We ran r²SCAN on Pca2₁ ZrO₂ with 6.25% Gd on cation sites, compensated by vacancies on 1.56% of O sites (stress-free, Zr₃₀Gd₂O₆₃ SQS supercell, one configuration) (remark: not checked against measurements) and found that its mean optical permittivity is 4.96.

We ran r²SCAN on P42/nmc ZrO₂ with 12.5 cation% Ge layered plane by plane into adjacent cation planes normal to the polar phase's c-axis (supercell of Zr₂₈Ge₄O₆₄, σij = 0 for all components) (remark: not checked against measurements; the tetragonal cell is distorted, and is tetragonal only on average) and found that its mean optical permittivity is 4.94.

When monoclinic P21/c Hf₀.₅Zr₀.₅O₂ with 12.5% cation-site Er doping and 3.12% of O sites vacant for charge compensation (stress-free, Hf₁₄Zr₁₄Er₄O₆₂ SQS supercell, one configuration) is calculated with LDA (remark: not checked against measurements), the mean optical permittivity is 4.98.

When tetragonal (P42/nmc) Hf0.5Zr0.5O2 with Ge on 3.12% of the cation sites and uncompensated vacancies on 1.56% of the O sites (stress-free, one quasi-random Zr16Hf15GeO63 cell) is calculated with HSE06 (remark: not checked against measurements; the tetragonal cell is distorted, and is tetragonal only on average), the mean optical permittivity is 4.62.

When cation-anion co-doped m-ZrO₂ (P21/c), Ga on 12.5% of cation sites, F on 6.25% of anion sites (stress-free, Zr₂₈Ga₄O₆₀F₄ SQS supercell, one configuration) is calculated with PBEsol (remark: not checked against measurements), the mean optical permittivity is 5.05.

We ran PBEsol on Hf₀.₅Zr₀.₅O₂ in the tetragonal P42/nmc structure with Gd replacing 6.25% of the cations and F replacing 3.12% of the anions (stress-free, Hf₁₅Zr₁₅Gd₂O₆₂F₂ SQS supercell, one configuration) (remark: not checked against measurements) and found that its mean optical permittivity is 5.25.

When monoclinic (P21/c) Hf0.5Zr0.5O2 with Al on 3.12% of the cation sites, Sc on 3.12% of the cation sites and compensating vacancies on 1.56% of the O sites (stress-free, one quasi-random Hf15Zr15AlScO63 cell) is calculated with LDA (remark: not checked against measurements), the mean optical permittivity is 5.07.

We ran LDA on Pca2₁ ZrO₂ with 6.25% Mn on cation sites, compensated by vacancies on 3.12% of O sites (stress-free, Zr₃₀Mn₂O₆₂ SQS supercell, one configuration) (remark: not checked against measurements) and found that its mean optical permittivity is 5.56.

When monoclinic P21/c Hf₀.₅Zr₀.₅O₂ with 6.25% cation-site B doping and 1.56% of O sites vacant for charge compensation (stress-free, Hf₁₅Zr₁₅B₂O₆₃ SQS supercell, one configuration) is calculated with PBEsol (remark: not checked against measurements), the mean optical permittivity is 4.95.

We ran HSE06 on polar orthorhombic ZrO₂ containing Si on 6.25% of the cation sites in a planar arrangement, adjacent cation planes normal to the b axis being filled in turn (supercell of Zr₃₀Si₂O₆₄, σij = 0 for all components) (remark: not checked against measurements) and found that its mean optical permittivity is 4.59.

When Pca2₁ HfO₂ with 3.12% Ni on cation sites, compensated by vacancies on 1.56% of O sites (stress-free, Hf₃₁NiO₆₃ SQS supercell, one configuration) is calculated with HSE06 (remark: not checked against measurements), the mean optical permittivity is 4.38.

When tetragonal (P42/nmc) ZrO2 with Ba on 3.12% of the cation sites and compensating vacancies on 1.56% of the O sites (clamped to the polar phase's (001) plane at -2% biaxial strain, in its own lowest orientation, one quasi-random Zr31BaO63 cell) is calculated with PBEsol (remark: not checked against measurements), the mean optical permittivity is 5.53.

We ran PBEsol on polar orthorhombic (Pca21) ZrO2 with Ge on 6.25% of the cation sites (stress-free, one quasi-random Zr30Ge2O64 cell) (remark: not checked against measurements) and found that its mean optical permittivity is 5.46.

We ran LDA on tetragonal (P42/nmc) ZrO2 with Al on 12.5% of the cation sites and Ta on 12.5% of the cation sites (stress-free, one quasi-random Zr24Al4Ta4O64 cell) (remark: not checked against measurements; the tetragonal cell is distorted, and is tetragonal only on average; the cell is held, and may deform if free) and found that its mean optical permittivity is 5.38.

We ran HSE06 on tetragonal (P42/nmc) ZrO2 with Y on 12.5% of the cation sites and compensating vacancies on 3.12% of the O sites, with the dopants filling adjacent cation planes in turn, normal to the polar phase's c axis (stress-free, Zr28Y4O62 cell) (remark: the tetragonal cell is distorted, and is tetragonal only on average; the cell is held, and may deform if free) and found that its mean optical permittivity is 4.57.

When t-phase ZrO₂ (space group P42/nmc) with 12.5 cation% Lu and 12.5 cation% Ta (stress-free, Zr₂₄Lu₄Ta₄O₆₄ SQS supercell, one configuration) is calculated with PBEsol (remark: not checked against measurements), the mean optical permittivity is 5.50.